{"compound": "SrNiCuSi", "space_group": "P-6m2, hexagonal", "system": "neutral O_i defect, cell size N_atoms = 32", "method": "hybrid DFT (HSE06)", "DOS within ~0.4 eV of E_F [states/eV per atom]": 0.337}
{"compound": "Ta5C2N3", "space_group": "P-6m2, hexagonal", "system": "neutral N_i defect, cell size N_atoms = 40", "method": "DFT (r2SCAN)", "DOS within ~0.4 eV of E_F [states/eV per atom]": 0.259}
{"compound": "HfZr6In", "space_group": "P4/mmm, tetragonal", "method": "HSE12", "DOS within ~0.4 eV of E_F [states/eV per atom]": 0.809}
{"compound": "HfCrP", "space_group": "P-62m, hexagonal", "method": "DFT (r2SCAN)", "DOS within ~0.4 eV of E_F [states/eV per atom]": 0.638}
{"compound": "TiIr2RhAl4", "space_group": "R-3m, rhombohedral", "method": "HISS", "remark": "not the ground state; doubtful: the run may have ended in a false, metastable or unconverged electronic or spin state", "DOS within ~0.4 eV of E_F [states/eV per atom]": 0.246, "spin polarization around the Fermi energy [%]": 53.42, "largest atomic spin magnetic moment [μ_B]": 1.151}
{"compound": "La2Sc2In2O", "space_group": "I4/mmm, tetragonal", "system": "Pb_In defect, sublattice concentration 1/10", "method": "DFT (r2SCAN)", "DOS within ~0.4 eV of E_F [states/eV per atom]": 0.662}
{"compound": "AuCu3-type TbTl3", "method": "HISS", "remark": "not the ground state", "DOS within ~0.4 eV of E_F [states/eV per atom]": 1.195, "spin polarization around the Fermi energy [%]": -69.23, "largest atomic spin magnetic moment [μ_B]": 6.057}
{"compound": "Nb2W2CN3", "space_group": "P3m1, trigonal", "system": "Ti_Nb defect (site 1 of 4), 25% Ti doping", "method": "AM05", "DOS within ~0.4 eV of E_F [states/eV per atom]": 0.245}
{"compound": "SrAgVTe3", "space_group": "P2_1/m, monoclinic", "method": "r2SCAN+rVV10", "DOS within ~0.4 eV of E_F [states/eV per atom]": 0.508, "spin polarization around the Fermi energy [%]": 75.75, "largest atomic spin magnetic moment [μ_B]": 2.299}
{"compound": "Y4AsSe3", "space_group": "Pm-3m, cubic", "system": "Cl_Se defect, sublattice concentration 1/12", "method": "DFT (r2SCAN)", "DOS within ~0.4 eV of E_F [states/eV per atom]": 0.450}
{"compound": "LaRhAsO", "space_group": "P4/nmm, tetragonal", "method": "hybrid DFT (HSE06)", "DOS within ~0.4 eV of E_F [states/eV per atom]": 0.380}
{"compound": "Ru3CoNiAl5", "space_group": "P4mm, tetragonal", "system": "neutral N_i defect, cell size N_atoms = 40", "method": "vdW-DF-cx", "DOS within ~0.4 eV of E_F [states/eV per atom]": 0.486}
{"compound": "PdNiGe", "space_group": "P4/nmm, tetragonal", "system": "Au_Ge defect, sublattice concentration 1/8", "method": "hybrid DFT (HSE06)", "DOS within ~0.4 eV of E_F [states/eV per atom]": 0.238}
{"compound": "C15 TaCo2", "space_group": "Fd-3m, cubic", "method": "MS-PBEl", "DOS within ~0.4 eV of E_F [states/eV per atom]": 1.050, "spin polarization around the Fermi energy [%]": 8.97, "largest atomic spin magnetic moment [μ_B]": 1.297}
{"compound": "Pd13Si2", "space_group": "P-1, triclinic", "method": "r2SCAN+SOC", "DOS within ~0.4 eV of E_F [states/eV per atom]": 0.766}
{"compound": "ZrNi3Si2", "space_group": "P6/mmm, hexagonal", "system": "Hf_Zr defect, sublattice concentration 1/6", "method": "DFT (r2SCAN)", "DOS within ~0.4 eV of E_F [states/eV per atom]": 0.503, "spin polarization around the Fermi energy [%]": -7.51, "total spin moment per cell [μ_B]": 10.24, "largest atomic spin magnetic moment [μ_B]": 0.421}
{"compound": "Sc6Ru5Sn", "space_group": "C2/m, monoclinic", "system": "W_Sc defect (9-fold site), sublattice concentration 1/12", "method": "DFT-PBEsol", "DOS within ~0.4 eV of E_F [states/eV per atom]": 0.429}
{"compound": "SrPt2B", "space_group": "P3212", "system": "Cl substituting for B, 1 in 9", "method": "r2SCAN+SOC", "DOS within ~0.4 eV of E_F [states/eV per atom]": 0.311}
{"compound": "Ti11Sb5", "space_group": "C2, monoclinic", "system": "Bi_Sb defect (site 1 of 2), sublattice concentration 1/10", "method": "DFT (r2SCAN)", "DOS within ~0.4 eV of E_F [states/eV per atom]": 0.937}
{"compound": "UNi2As2", "space_group": "Cmme, orthorhombic", "method": "DFT (LDA)", "DOS within ~0.4 eV of E_F [states/eV per atom]": 1.613, "spin polarization around the Fermi energy [%]": 67.21, "largest atomic spin magnetic moment [μ_B]": 1.853}
{"compound": "Ti2MoAl5", "space_group": "P4/mmm", "system": "Hf substituting for Ti (site 2 of 2), 1 in 8", "method": "DFT-PBEsol", "DOS within ~0.4 eV of E_F [states/eV per atom]": 0.712}
{"compound": "Zr3Ir2RhIn3", "space_group": "P-62m, hexagonal", "method": "DFT (r2SCAN)", "remark": "doubtful: the average over energy may be far from the value at the Fermi level itself, and can even change the other way", "DOS within ~0.4 eV of E_F [states/eV per atom]": 0.478}
{"compound": "HfWSi", "space_group": "Pnma, orthorhombic", "system": "In_Si defect, sublattice concentration 1/8", "method": "DFT (LDA)", "DOS within ~0.4 eV of E_F [states/eV per atom]": 0.373}
{"compound": "Fe11BrO16", "space_group": "Pmm2, orthorhombic", "method": "DFT (r2SCAN)", "DOS within ~0.4 eV of E_F [states/eV per atom]": 0.399, "spin polarization around the Fermi energy [%]": -89.17, "largest atomic spin magnetic moment [μ_B]": 4.009}
{"compound": "FeRuCo6Ni6", "space_group": "Amm2, orthorhombic", "method": "DFT (r2SCAN)", "DOS within ~0.4 eV of E_F [states/eV per atom]": 0.868, "spin polarization around the Fermi energy [%]": -58.37, "largest atomic spin magnetic moment [μ_B]": 3.021, "mixing energy relative to RuCo3Ni3 and FeCo3Ni3 in the I4mm structure [meV/atom]": -7.216}
{"compound": "CsCl-type CoSi", "space_group": "Pm-3m, cubic", "system": "Cu_Co defect, sublattice concentration 1/16", "method": "MS-B86bl", "DOS within ~0.4 eV of E_F [states/eV per atom]": 0.495, "spin polarization around the Fermi energy [%]": -57.65, "total spin moment per cell [μ_B]": 12.64, "largest atomic spin magnetic moment [μ_B]": 0.929}
{"compound": "Mg7InSn2", "space_group": "I4/mmm, tetragonal", "system": "Bi_Sn defect, 25% Bi doping", "method": "r2SCAN+SOC", "DOS within ~0.4 eV of E_F [states/eV per atom]": 0.274}
{"compound": "HfTiGe", "space_group": "P4/nmm, tetragonal", "system": "Zr_Hf defect, sublattice concentration 1/8", "method": "hybrid DFT (HSE06)", "DOS within ~0.4 eV of E_F [states/eV per atom]": 0.583}
{"compound": "La2Y2BiSb", "space_group": "Imma", "method": "HISS", "DOS within ~0.4 eV of E_F [states/eV per atom]": 0.622, "mixing energy relative to LaYBi and LaYSb in the P4/nmm structure [meV/atom]": 2.110}
{"compound": "ScTiSnN", "space_group": "P-3m1", "system": "neutral Sc vacancy, 32-atom cell", "method": "r2SCAN+SOC", "DOS within ~0.4 eV of E_F [states/eV per atom]": 0.540}
{"compound": "MnAl", "space_group": "Pm-3m, cubic", "system": "In_Mn defect, sublattice concentration 1/16", "method": "DFT-PBEsol", "DOS within ~0.4 eV of E_F [states/eV per atom]": 0.933, "spin polarization around the Fermi energy [%]": -67.70, "largest atomic spin magnetic moment [μ_B]": 2.534}
{"compound": "lautite (CuAsS)", "space_group": "Pnma", "method": "hybrid DFT (HSE06)", "DOS within ~0.4 eV of E_F [states/eV per atom]": 0.014}